{"formula": "W₂Ti₂GeSi₇", "sg": "P4mm", "xc": "DFT-r2SCAN", "density of states within about 0.4 eV of the Fermi level [states/eV per atom]": 0.315}
{"formula": "TiAgGa", "sg": "Amm2", "xc": "r2SCAN+SOC", "density of states within about 0.4 eV of the Fermi level [states/eV per atom]": 0.690}
{"formula": "GaAlBSb₃", "sg": "Cm", "xc": "vdW-DF3-opt2", "density of states within about 0.4 eV of the Fermi level [states/eV per atom]": 0.062}
{"formula": "AgInTeSe", "sg": "P1", "xc": "optB88-vdW", "density of states within about 0.4 eV of the Fermi level [states/eV per atom]": 0.397}
{"formula": "Pd4Ag3Au", "sg": "R-3m", "xc": "DFT (LDA)", "density of states within about 0.4 eV of the Fermi level [states/eV per atom]": 0.612}
{"formula": "NiPTe", "sg": "P3m1", "xc": "rVV10", "density of states within about 0.4 eV of the Fermi level [states/eV per atom]": 0.500}
{"formula": "Cr3Mo2WB6", "sg": "C2", "case": "on the lattice of Ta3Mo2WB6", "xc": "DFT-r2SCAN", "density of states within about 0.4 eV of the Fermi level [states/eV per atom]": 0.679}
{"formula": "Ni₃AuIn₈", "sg": "Pm-3m", "xc": "OFR2", "density of states within about 0.4 eV of the Fermi level [states/eV per atom]": 0.432}